Simulation summary

When an N atom (in a molecule with no bond to the surface; bonded to C and Mo; one of 2 alike) of intact adsorbed Mo(NtBu)2(NMe2)2 on SiO2(101) (α-cristobalite, single SiOH: 4.9 nm⁻²) (coverage 0.61 per nm²) is calculated with r²SCAN+rVV10, the bond length N-C is 1.44 Å, the bond length N-Mo is 1.74 Å and the height above the adsorbate-free surface's top heavy atom is 4.5 Å. When Rh(MeCp) adsorbed on Rh(211) precovered with 5.6 O per nm² (1.07 nm² cell) is calculated with optB88-vdW//rev-vdW-DF2 (remark: the same calculation in rev-vdW-DF2 missed its lab check on clean surfaces; an adsorbate's ring lies on the surface, and has nearly left its metal; the search may have missed a lower arrangement of the layer; it binds differently on the clean surface), the change in adsorption energy from the clean surface (positive if weaker) is 0.48 eV. We ran LAK with a full core hole on r²SCAN geometries on the mean spectrum of 64 random O atoms in amorphous In-Ga-Zn oxide (In:Ga:Zn = 1:3:6) (defect-free, 1 eV broadening, energy scale calibrated to ZnO's measured peak) (remark: such values missed their lab check; a learned potential made the glass) and found that its onset of the O K-edge absorption (where the cross-section reaches 0.25 Mb) is 532.10 eV, its centroid of the O K-edge absorption (over 528 to 548 eV) is 538.54 eV and its peak energy of the O K-edge absorption (the only peak) is 534.8 eV. When the breaking of the silicon–germanium bond of Si(GeH3)3-GeH3, a cluster mimicking SiGe, by the F⁻ anion with the NH4⁺ cation in water (3 further explicit waters, etchant at 1 mol/L, its parts already together, associative path) is calculated with ωB97M-V/C-PCM//B3LYP-D4 (remark: this method missed its lab check; the change with temperature is unreliable; ωB97M-V's barriers for Ge and SiGe are far above those from measured etch rates), the log10 of the Eyring rate per bond in s⁻¹ (80 °C, 1 mol/L of preassociated etchant) is -5.8. When Be on Cd's site in zinc-blende CdS (F-43m) is calculated with DD-RSH-CAM, the distance from the Be atom to its nearest neighbour, S (charge +2) is 2.10 Å, the displacement of the Be atom from the lattice site (charge +2) is 0.38 Å, the distance from the Be atom to its nearest neighbour, S (charge 0) is 2.20 Å and the displacement of the Be atom from the lattice site (charge 0) is 0.02 Å. When the gas-phase dissociation Nb(O)H(OiPr)2 → Nb(O)H(OiPr) + OiPr is calculated with B2GP-PLYP-D3(BJ)//ωB97X-D3(BJ) (remark: not checked against measurements), the bond dissociation energy at 0 K is 5.13 eV. When the reaction O-H* + O-ZnCl* → (O)2Zn* + HCl (later ligand exchange; following O-H* + ZnCl2 → O-ZnCl* + HCl; the grafted Zn is bonded to one O and one OH of the surface) on hydroxylated wurtzite ZnO(0001) bearing 5.6 bridging OH groups per nm² (1.08 nm² cell) is calculated with transition-state theory on r²SCAN+rVV10 (remark: this method missed its lab check on barriers; the polar slab has an unscreened field; the products lie above the transition state; the saddle may be that of another motion), the log10 of the rate constant of crossing the barrier in s⁻¹ (100 °C) is -20.5, the log10 of the rate constant of crossing the barrier in s⁻¹ (200 °C) is -13.2, the log10 of the rate constant of crossing the barrier in s⁻¹ (300 °C) is -8.5 and the log10 of the rate constant of crossing the barrier in s⁻¹ (400 °C) is -5.1. We ran DFT (r2SCAN) on lead interstitial in amorphous Si3N4 (charge +1, Fermi level at mid-gap, mean over cells' lowest sites) (remark: not checked against measurements; a learned potential made the glass; the guest binds to a flaw of the glass in some cells; charge or spin leaves the guest in some cells) and found that its solution energy (against a free Pb atom) is -0.23 eV. When the dissociation of Ru(CH2CHCHCH2)(CO)3* into Ru(CH2CHCHCH2)(CO)2* and CO* on the Ru(0001) surface precovered with CO at 7.5 nm⁻² (1.59 nm² cell) is calculated with harmonic transition-state theory on optB88-vdW//rev-vdW-DF2 (remark: the same calculation in rev-vdW-DF2 missed its lab check on clean surfaces' barriers; the saddle has no imaginary mode on a rigid slab; may be too fast, as any rise to the separated fragments isn't counted), the log10 of the forward rate constant in s⁻¹ (200 °C) is 12.7, the log10 of the forward rate constant in s⁻¹ (300 °C) is 12.7, the log10 of the forward rate constant in s⁻¹ (400 °C) is 12.8 and the log10 of the reaction probability per collision from the gas (300 °C, if the layer doesn't block it) is 0.0. When Ir(C2H4)2Cp adsorbed on Ir(111) precovered with 1.2 (Cp) per nm² (1.61 nm² cell) is calculated with optB88-vdW//rev-vdW-DF2 (remark: the same calculation in rev-vdW-DF2 missed its lab check on clean surfaces; it binds differently on the clean surface), the change in adsorption energy from the clean surface (positive if weaker) is 0.08 eV. When Si(OSiH3)2(SiH3)-H + OH⁻ + N(CH3)4⁺ (aq), Si-H bond cleavage (Si native oxide cluster model) (3 further explicit waters, etchant at 1 mol/L, its parts already together, associative path) is calculated with PBE0-D3(BJ)/SMD//B3LYP-D4 (remark: this method missed its lab check; in ωB97M-V/SMD it lies below a neighboring minimum, so is no barrier from that side), the Gibbs energy of the third transition state relative to the separated reactants (H transfer, 25 °C) is -1.0 kJ/mol. We ran rev-vdW-DF2//r²SCAN+rVV10 on monolayer-H-terminated 4H-SiC(0001), one H per surface Si atom, after adsorbing 6.1 HF per nm² (0.98 nm² cell) (remark: a rebuilt layer, which a real surface needn't reach; on the hexagonally stacked one of this polytype's two terraces; r2SCAN+rVV10 missed its lab check on level shifts) and found that its shift of the vacuum level from the unmodified surface (against the potential deep in the slab) is 0.58 eV. We ran r²SCAN+rVV10 on the reaction Si-Si + H2 → Si-H + H-Si of one molecule with one Si-Si bond in amorphous SiO_x (x = 1.75) in a supercell of composition Si40O70 (at one 2.35 Å bond picked as typical, with the attacked Si bonded to 3 O and 1 Si, and the leaving Si to 3 O and 1 Si at angles of 105°, 112° and 116° to the bond, at the transition state) (remark: the glass is a bond-switching model; other bonds change too) and found that its Bader charge of the attacked Si is 2.76 e, its Bader charge of the leaving Si is 3.15 e, its Bader charge of the molecule's attacking H is -0.56 e and its Bader charge of the transferred H is -0.45 e. We ran DFT-PBEsol on randomly placed Ru atoms on Al sites in RuAl (Pm-3m) (6.1 per 100 lattice sites, or 12% of the Al sites, begun with parallel moments) and found that its density of states at the Fermi level is 0.75 states/(eV atom). We ran LAK on r²SCAN geometries on an In atom (bonded to 5 O and 1 H; to 5 O without the defect; 2.40 Å from the defect) at an O vacancy holding one H (charge +1; as H on metal; the missing O was bonded to 4 In; nearest metals In at 2.1 Å, In at 2.2 Å, In at 2.2 Å, In at 2.4 Å and In at 3.8 Å) in amorphous In-Zn oxide (In:Zn = 5:1) (remark: such values missed their lab check, which had only other elements; a learned potential made the glass; includes a lasting rearrangement of the glass) and found that its quadrupole coupling C_Q of ¹¹⁵In is 365 MHz. When a Mg-for-In substitution in bixbyite indium oxide (Ia-3, #206) (on the In site with 6 O neighbours at a mean 2.19 Å, net spin 2 μB at charge +1 and 1 μB at charge 0) is calculated with DFT (r2SCAN) (remark: the same atoms are lower as another defect; one charge would lose its carrier to a band; such energies were too low in their lab check), the vertical emission energy if radiative (electron capture at charge +1) is 1.43 eV. When the reaction Co(tmeda)Cl2* → Co(CH3N(CH2)CH2CH2N(CH3)CH3)Cl2* + H* on Co/Si-terminated CoSi(100) precovered with 5.1 CH3 per nm² (1.56 nm² cell, tmeda: tetramethylethylenediamine) is calculated with RPBE//rev-vdW-DF2 (remark: the barrier may be too low, as DFT didn't follow the whole path), the energy of the transition state relative to the gas-phase reactant is 2.05 eV. When wurtzite ZnS containing 4.17 at.% magnesium relative to total cations (stress-free, one quasi-random Zn46Mg2S48 cell) is calculated with HSE06 on r²SCAN+rVV10 geometries (remark: this method missed its lab check), the computed band gap (counting any defect levels) is 3.53 eV. When a Ga atom (bonded to 6 O; 2.79 Å from the defect) at interstitial H (charge +1; as a hydroxyl; nearest metals Ga at 2.5 Å, Zn at 2.6 Å, Zn at 2.7 Å, Ga at 2.8 Å and Zn at 3.0 Å) in a-GaZnO (Ga:Zn = 1:2) is calculated with LAK on r²SCAN geometries (remark: such values missed their lab check; a learned potential made the glass; includes a lasting rearrangement of the glass), the quadrupole coupling C_Q of ⁷¹Ga is 9.2 MHz. We ran LAK on r²SCAN geometries on a Ga atom (bonded to 5 O; to 4 O without the defect; 3.34 Å from the defect) at an O vacancy with one H 3.3 Å away (charge -1; as H on metal; the missing O was bonded to 2 Ga and 1 Zn; the metals nearest to the vacant site are In at 1.5 Å, Ga at 1.8 Å, Zn at 2.1 Å, In at 3.2 Å and Ga at 3.3 Å) in amorphous 1:2:1 indium-gallium-zinc oxide (remark: such values missed their lab check; a learned potential made the glass; metals trap two of the electrons, and in HSE06 such forms are almost never as stable as charge +1) and found that its quadrupole coupling C_Q of ⁷¹Ga is 12.1 MHz. When Al(CH3)2Cl* → Al(CH3)2* + Cl* on Al3Ti(110), Al-terminated, 3.6 CH3CH(CH3)O nm⁻² precoverage (1.4 nm² cell) is calculated with harmonic transition-state theory on r²SCAN+rVV10//rev-vdW-DF2 (remark: the same calculation in rev-vdW-DF2 missed its lab check on clean surfaces' barriers; the saddle has no imaginary mode on a rigid slab; the layer rearranges into a higher form than its reference, and a lower one may exist; any barrier to entering the layer is left out; may be too fast, as any rise to the separated fragments isn't counted), the log10 of the reaction probability per collision from the gas (300 °C, if the layer doesn't block it) is -2.3. We ran DFT (r2SCAN) on an O atom (bonded to 2 In and 2 Ga; to 3 In and 2 Ga without the defect; 2.85 Å from the defect) at interstitial H (charge -1; as a hydroxyl; nearest metals Ga at 2.6 Å, In at 2.7 Å, In at 2.7 Å, In at 2.8 Å and Ga at 3.0 Å) in amorphous In-Ga oxide (In:Ga = 2:1) (remark: such values missed their lab check; a learned potential made the glass; it may ionize in a larger cell; metals trap two of the electrons, and in HSE06 such forms are almost never as stable as charge +1) and found that its quadrupole coupling C_Q of ¹⁷O is -3.13 MHz and its field-gradient asymmetry η is 0.45. When wurtzite GaN with Li on 8.33% of the cation sites and Ta on 8.33% of the cation sites (stress-free, one quasi-random Ga40Li4Ta4N48 cell, uniform polarization reversal through the layered hexagonal structure) is calculated with DFT (LDA) (remark: the same calculation in r2SCAN+rVV10 missed its lab check; real films switch at far lower fields), the intrinsic coercive field from the path's steepest slope (forward) is 25.7 MV/cm and the intrinsic coercive field from the path's steepest slope (backward) is 25.3 MV/cm. We ran a mean-field microkinetic model on r²SCAN+rVV10//rev-vdW-DF2 (worse than guessing on published processes) on thermal atomic layer deposition of TiSi2 on the Si-terminated (021) surface of C49-phase TiSi2 (lattice parameters a < c < b) using TiF4 followed by Si2H6 (doses: 10 Pa for 2 s then 100 Pa for 10 s, with 5 s purges) (remark: this model missed its lab check; some by-products' volatility is assumed; self-limited growth; the amount may depend on the film's assumed reach; the outcome rests on a by-product's vapour pressure, which is very unsure) and found that its net Si growth per cycle (400 °C) is 20 atoms/nm² and its net Ti growth per cycle (400 °C) is 10 atoms/nm². When an O atom (neighbours Zn at 1.90 Å (which has 4 O), In at 2.09 Å (3 O), In at 2.19 Å (6 O); 3.41 Å from the defect) at an O vacancy with one H 3.6 Å away (charge -1; as H on metal; the missing O was bonded to 3 In; the metals nearest to the vacant site are Ga at 1.7 Å, In at 1.7 Å, In at 2.3 Å, In at 3.1 Å and In at 3.1 Å) in amorphous 3:1:1 indium-gallium-zinc oxide is calculated with r²SCAN ΔSCF (remark: not checked against measurements; a learned potential made the glass; it may ionize in a larger cell; metals trap two of the electrons, and in HSE06 such forms are almost never as stable as charge +1; without the cell's charged background, about 0.2 eV higher per unit of positive charge), the core-level O 1s binding-energy shift (relative to its element's mean in the defect-free film) is -0.75 eV. We ran r²SCAN+rVV10 with PBEsol's Born charges and ε∞ on RP Ba5Sn4O13 (stress-free, space group I4/mmm, the ideal Ruddlesden-Popper cell's axes a ≤ b, single domain at 0 K and fixed strain) (remark: not checked against measurements) and found that its permittivity between fields of ±1 MV/cm (along b) is 18.4, its polarization induced by 1 MV/cm (along b) is 1.54 μC/cm² and its energy density stored at 1 MV/cm (along b) is 0.77 J/cm³. When Li on Ga's site next to Si on Ga's site in β-Ga2O3 (C2/m) (charge 0, spin 1/2, on the Ga site with 4 O at a mean 1.84 Å and the Ga site with 4 O at a mean 1.84 Å, about C1 symmetry, nucleus: Ga with 6 O at 1.93 to 2.08 Å, 2.01 Å from the atom with the most spin) is calculated with hybrid DFT (HSE06) (remark: the isotropic part lacks core polarization), the principal ⁶⁹Ga hyperfine value (smallest in size) is -57.4 MHz, the principal ⁶⁹Ga hyperfine value (middle in size) is -58.2 MHz and the principal ⁶⁹Ga hyperfine value (largest in size) is -59.4 MHz. When the reaction N-H* + AlH3(NEtMe2) → N-AlH2(NEtMe2)* + H2 (first ligand exchange) on (0001)-oriented beta-Si3N4 with surface concentrations of 6.0 NH2/nm2 and 6.0 NH/nm2 (1.50 nm² cell) is calculated with r²SCAN+rVV10 (remark: this method missed its lab check on barriers), the activation barrier (from the adsorbed state) is 1.08 eV, the transition-state energy (relative to the separated reactants) is 0.23 eV and the reverse barrier (from the adsorbed products) is 1.11 eV. When interstitial Cr in rhombohedral YOF (R-3m) (with the pure elements as reservoirs) is calculated with hybrid DFT (HSE06) (remark: a lower state may be missing; a hybrid suits this metal reservoir poorly; not checked against measurements), the formation energy with Fermi level in mid gap is 2.54 eV, the most stable charge with Fermi level in mid gap is 2 e, the formation energy with Fermi level at valence band top (charge +4) is -7.07 eV, the formation energy with Fermi level at valence band top (charge +3) is -6.64 eV, the formation energy with Fermi level at valence band top (charge +2) is -4.10 eV and the formation energy with Fermi level at valence band top (charge +1) is 0.62 eV. We ran DD-PBE0 on HSE06 geometries on a pair made of a substitutional Bi atom and a substitutional C atom in germanium (at the measured lattice, charge 0, spin 1/2, about C3v symmetry, nucleus: Ge with 4 Ge at 2.45 Å, 10.5 Å from the atom with the most spin, mean of 3 alike) and found that its net spin on the atom (in its Voronoi cell) is 0.009 electrons. When the O self-interstitial in magnesium oxide (net spin 0 μB at charge 0 and 1 μB at charge -1) is calculated with DFT (r2SCAN) (remark: one charge is never the lowest (negative U); from an extrapolated curve; such values missed their lab check), the relaxation energy (charge -1, from the geometry of charge 0) is 3.25 eV and the Huang Rhys factor (charge -1, from the geometry of charge 0) is 43. When a CuInP2S6-type monolayer of CuLaP2Se6 (relaxed from a polar start, dipole pointing up) is calculated with DFT (LDA) (remark: not checked against measurements; another form is lower than the polar one), the lattice constant is 6.471 Å, the thickness between its outer atomic planes is 3.46 Å, the out-of-plane 2D polarization (positive upward) is -1.02 pC/m and the electrostatic potential step (vacuum above minus below) is -0.115 V.